Simulation summary

[r2SCAN+rVV10] monoclinic ZnBe4Se5 (P2_1): magnetization M = 0.00 μB/atom
[r2SCANh] orthorhombic Sr7Cu16SnO24 (Pmm2): volume = 13.3 Å³ per atom